With r²SCAN, we obtain for interstitial Mg in amorphous Si4O5N2 (in the +1 charge state, mean over the most stable site of each cell) (remark: this method missed its lab check; a learned potential made the glass) a NN distance around Mg of 2.00 Å. Calculations on substitutional Mg on the Si site at a perfect screw dislocation in SiC [F-43m] (Burgers vector 1/2⟨110⟩, line along ⟨110⟩, core structure: glide set, reconstructed with a double period, one defect per 12.3 Å of line) with r²SCAN yield a d_NN(Mg), bulk, q = -1 of 2.06 Å, a Löwdin partial charge of Mg in the bulk for the -1 charge state of 1.55 e and a local magnetic moment of Mg in the bulk host, charge state -1 (Hirshfeld partitioning) of 0.06 μB.